Compound & Space group & Case & Method & Remark & Result & measured \\
\hline
Sc5In3N8 & Pmmm & - & DFT (PBEsol) & doubtful & mean electronic relative permittivity 10.24; mean lattice thermal conductivity at 300 K 12.14 W/(m K); mean lattice thermal conductivity at 300 K with a single isotope of each element 12.14 W/(m K); long-wavelength refractive index (mean over directions) 3.200 & - \\
Ga3BP4 & R3m & +1% uniaxial strain along [0001] & r2SCAN meta-GGA & doubtful & mean electronic relative permittivity 9.610; long-wavelength refractive index (mean over directions) 3.100 & - \\
InGa$_{4}$P$_{5}$ & R3m, No. 160 & +2% uniaxial strain along [0001] & DFT (PBEsol) & doubtful & mean electronic relative permittivity 11.06; long-wavelength refractive index (mean over directions) 3.326 & - \\
AgAlSeTe & I212121 & - & DFT (PBEsol) & doubtful & mean electronic relative permittivity 8.336; mean lattice thermal conductivity at 300 K 1.017 W/(m K); mean lattice thermal conductivity at 300 K with a single isotope of each element 1.021 W/(m K); long-wavelength refractive index (mean over directions) 2.887 & - \\
cadmium diarsenide & P4$_{3}$2$_{1}$2, No. 96 & - & r2SCAN meta-GGA & doubtful: the k-mesh, or the interpolation on it, may be too coarse & mean electronic relative permittivity 10.71 & CdAs2 (I4122): electronic permittivity = 10 (high-frequency reflectivity) \\
GaRhF$_{6}$ & R$\bar{3}$, No. 148 & - & N12 & - & mean electronic relative permittivity 3.087; long-wavelength refractive index (mean over directions) 1.757; birefringence (extraordinary less ordinary index) 0.063 & - \\
MgZn4Te3Se2 & P1 & - & r2SCAN meta-GGA & - & mean electronic relative permittivity 6.737; long-wavelength refractive index (mean over directions) 2.596 & - \\
Cs$_{2}$MgPbSe$_{2}$S$_{2}$ & C2, No. 5 & - & DFT (PBEsol) & doubtful & mean electronic relative permittivity 5.491; long-wavelength refractive index (mean over directions) 2.343 & - \\
Rb4HCl3 & Cmmm & at 6 GPa & DFT (PBEsol) & - & mean electronic relative permittivity 2.772; long-wavelength refractive index (mean over directions) 1.665 & - \\
gallium antimonate & P2/c, No. 13 & - & r²SCAN+D3(BJ) & - & mean electronic relative permittivity 4.179; long-wavelength refractive index (mean over directions) 2.044 & - \\
Sn3Zn2SeSTe3 & Cm & on the lattice of Pb3Zn2SeSTe3 & DFT (PBEsol) & doubtful & mean electronic relative permittivity 14.37; long-wavelength refractive index (mean over directions) 3.791 & - \\
Rb$_{2}$NaAgTiSe$_{4}$ & C222, No. 21 & at 8 GPa & r²SCAN+D3(BJ)-ATM & doubtful & mean electronic relative permittivity 5.335; long-wavelength refractive index (mean over directions) 2.310 & - \\
KMg$_{2}$BO$_{3}$Br$_{2}$ & R32, No. 155 & - & r2SCAN meta-GGA & - & mean electronic relative permittivity 2.299; long-wavelength refractive index (mean over directions) 1.516; birefringence (extraordinary less ordinary index) 0.003 & - \\
Sr$_{6}$GeO$_{8}$ & Fm$\bar{3}$m, No. 225 & - & r²SCAN+D3(BJ)-ATM & - & mean electronic relative permittivity 3.425; long-wavelength refractive index (mean over directions) 1.851; birefringence (extraordinary less ordinary index) 0.000 & - \\
Al$_{2}$AsSb & C222, No. 21 & - & DFT (PBEsol) & doubtful & mean electronic relative permittivity 11.01; mean lattice thermal conductivity at 300 K 27.09 W/(m K); mean lattice thermal conductivity at 300 K with a single isotope of each element 27.45 W/(m K); long-wavelength refractive index (mean over directions) 3.318 & - \\
SrTaNO2 & P4mm & - & r2SCAN meta-GGA & - & mean electronic relative permittivity 5.154; long-wavelength refractive index (mean over directions) 2.270 & - \\
AgAsO$_{2}$ & P2$_{1}$/m, No. 11 & - & DFT (PBEsol) & - & mean electronic relative permittivity 6.856; long-wavelength refractive index (mean over directions) 2.619 & - \\
lithium orthoniobate & I4/mmm, No. 139 & at 4.5 GPa & DFT (PBEsol) & doubtful & mean electronic relative permittivity 4.984; long-wavelength refractive index (mean over directions) 2.232 & - \\
Sr$_{4}$SnPbO$_{8}$ & C2/m, No. 12 & on the lattice of Sr4TiSnO8 & SG4 & - & mean electronic relative permittivity 4.200; long-wavelength refractive index (mean over directions) 2.049 & - \\
SrClBr & P4/nmm & - & r2SCAN meta-GGA & - & mean electronic relative permittivity 2.944; long-wavelength refractive index (mean over directions) 1.716; birefringence (extraordinary less ordinary index) -0.009 & - \\
ScAg3As2O8 & C2/m & +3% uniaxial strain along [010], other dimensions held & r2SCAN meta-GGA & - & mean electronic relative permittivity 4.045; long-wavelength refractive index (mean over directions) 2.011 & - \\
BeHg2MgTe4 & I-4 & - & DFT (PBEsol) & doubtful & mean electronic relative permittivity 10.02; long-wavelength refractive index (mean over directions) 3.166 & - \\
Al$_{2}$Ga$_{2}$SiO$_{8}$ & C2/m, No. 12 & - & r2SCAN meta-GGA & - & mean electronic relative permittivity 3.179; long-wavelength refractive index (mean over directions) 1.783 & - \\
Hg$_{4}$As$_{5}$P$_{3}$ & P1, No. 1 & - & DFT (PBEsol) & doubtful & mean electronic relative permittivity 16.02; long-wavelength refractive index (mean over directions) 4.003 & - \\